Task: estimate the ωB97M-V//ωB97X-D3(BJ) result for the gas-phase dissociation ZnCl(NEtMe) → Zn(NEtMe) + Cl (remark: not checked against measurements).
Answer: dissociation energy at 0 K 4.66 eV

Q: What does B2GP-PLYP-D3(BJ)//ωB97X-D3(BJ) give for the removal of one iodine atom from an isolated CoI3 molecule to leave CoI2 (remark: not checked against measurements)?
A: The dissociation energy at 0 K is 1.05 eV.

Q: What does r2SCAN-D4//ωB97X-D3(BJ) give for the gas-phase dissociation GaMe(OMe) → GaMe + OCH3 (remark: not checked against measurements)?
A: The dissociation energy at 0 K is 2.36 eV.

Q: What does ωB97M-V//ωB97X-D3(BJ) give for the gas-phase dissociation nPrOH → nPr + OH (parent molecule: 1-propanol) (remark: not checked against measurements)?
A: The dissociation energy at 0 K is 3.98 eV.